Simulation summary

compound; space group; case; method; remark; magnetic moment per atom [μ_B/atom]; lab value
Fe-Ir compound FeIr₇; Fm-3m, cubic; -; WC; not the ground state; 0.41; -
Cr-Pt-Au compound CrPt₆Au; P4/mmm, tetragonal; alternating spin-up and spin-down (001) planes; DFT-PBEsol; -; 0.00; -
Ta-Rh-Co-Pt compound TaRhCoPt; Pmmm, orthorhombic; +1% [001] uniaxial strain; DFT-PBEsol; -; 0.17; -
Ru3RhCo3; R3m; -; DFT-PBEsol; -; 0.54; -
TaCr4Al3; P4/mmm; -; DFT-r2SCAN; -; 1.19; -
iron aluminum silicide Fe₁₄AlSi; Cmmm, orthorhombic; -; DFT-r2SCAN; -; 2.23; -
potassium lanthanum manganese oxide KLa₂MnO₅; Immm, orthorhombic; magnetic moments in a 120° spiral; DFT (LDA); -; 0.00; -
BaV3O8; C2/m; +1% biaxial strain in the (001) plane; DFT-HSE06; -; 0.08; -
lanthanum rhodium oxide LaRh₂O₆; P-31m, trigonal; under biaxial strain of -2.4% in the (10-10) plane; DFT-HSE06; -; 0.33; -
GdS2; P21/c; -; DFT-HSE06; -; 2.33; -
Co-Pt-Fe compound Co₂PtFe₄; I4mm, tetragonal; -; DFT-HSE06; -; 2.31; -
cobalt selenide Co₂Se; Cmcm, orthorhombic; -; SCAN+rVV10; -; 0.96; -
Sc3CoAu2; P4/mmm; -; DFT-PBEsol; -; 0.08; -
V-W-Fe compound V₃WFe₂; P4/mmm, tetragonal; fixed Ta₃WFe₂ cell; DFT-r2SCAN; doubtful; 0.18; -
Ta-Mn-Ir compound TaMnIr₂; P4/mmm, tetragonal; collinear up-up-down state; r²SCAN+SOC; -; 0.24; -
Co-Pd compound Co₇Pd; P-6m2, hexagonal; under biaxial strain of +1% in the (10-10) plane; DFT-PBEsol; -; 1.48; -
Ti-Cu compound Ti₃Cu₄; I4/mmm, tetragonal; under biaxial strain of -2.4% in the (001) plane; OFR2; -; 0.07; -
VCl₃ (vanadium(III) chloride); C2/m, monoclinic; -; DFT (LDA); -; 0.50; -
tantalum manganese selenide Ta₂MnSe₄; C2/m, monoclinic; moments aligned in the same direction; DFT-r2SCAN; -; 0.68; -
thallium cadmium chromium bromide TlCdCrBr₆; P312, trigonal; -; r²SCAN+SOC; -; 0.33; -
Co-Pt-Al compound CoPtAl₂; P1, triclinic; -; DFT-r2SCAN; -; 0.26; -
Tl₂MnSiTe₄; I-42m, tetragonal; -; WC; -; 0.00; -
gadolinium scandium phosphide GdScP₂; R-3m, rhombohedral; -; DFT-r2SCAN; -; 1.75; -
MnCoNbSi2; I-4m2; on the lattice of MnCoZrSi2; DFT-r2SCAN; -; 0.95; -
RuCoPtPd; Pmmm; -; DFT-r2SCAN; -; 1.16; -
Nb-Co-Ni-Al compound NbCoNiAl; P-43m, cubic; -; DFT-r2SCAN; doubtful; 0.38; -
NaFeClBr₃; P1, triclinic; fixed AgFeClBr₃ cell; N12; -; 0.00; -
hexagonal close-packed nickel; -; -; r²SCAN+SOC; -; 0.70; Ni (fcc, Fm-3m): saturation moment per atom 0.6 μB
palladium chromium sulfide PdCrS₄; P2/m, monoclinic; -; DFT-r2SCAN; -; 0.41; -
Mn3Co4Ge; Cmcm; -; BEEF-vdW; -; 1.63; -
V-Fe-Co-Ga compound VFeCoGa; F-43m, cubic; -; WC; -; 0.24; -
Mo-Ni-Ag compound MoNi₃Ag₄; R3m, rhombohedral; -; DFT-PBEsol; -; 0.14; -